Computed values

compound; functional; formation enthalpy from the binaries [meV atom⁻¹]
InAs (strain: +0.8%); DFT (PBEsol); 0.0